Computed values

Formula; Symmetry; Method; Remark; Energy of mixing ΔE_mix (reference states: ZnSiP2 and ZnSiAs2, both in space group I-42d) [meV/atom]
ZnSiAsP; I212121, orthorhombic; HSE06; doubtful: it includes the strain energy of another functional's geometry; 8.050